Calculated properties

Q: What does PBEsol give for substitutional Ni on the Si site (Ni_Si) in tetragonal Hf₃Si₂ (P4/mbm) (1/12 substitution)?
A: The density of states within about 0.4 eV of the Fermi energy is 0.716 states/eV per atom.

Q: What does TM give for a neutral Pd-on-Tl antisite in YPdTl (P31m) (27-atom cell)?
A: The density of states within about 0.4 eV of the Fermi energy is 0.637 states/eV per atom.